Simulation summary

hybrid DFT (HSE06) gives CaInGaO4 (No. 62) (carriers: electrons) an electron mass in HSE06, in the lightest direction of 0.28 mₑ, an electron mass in HSE06, in the heaviest direction of 0.33 mₑ, a density-of-states mass of the electrons in HSE06 of 0.30 mₑ, an assured density-of-states mass of the electrons in HSE06 of 0.30 mₑ, a complexity factor of the electrons in HSE06 of 1 and an assured complexity factor of the electrons in HSE06 of 1. hybrid DFT (HSE06) gives CdIn3AsSe4 (No. 160) (carriers: electrons) an electron mass in HSE06, in the lightest direction of 0.16 mₑ, an electron mass in HSE06, in the heaviest direction of 0.17 mₑ, an assured density-of-states mass of the electrons in HSE06 of 0.16 mₑ, a complexity factor of the electrons in HSE06 of 0.9, an assured complexity factor of the electrons in HSE06 of 0.9 and a least vertical distance from the electrons' band to the next, near its edge, in HSE06 of 1.51 eV.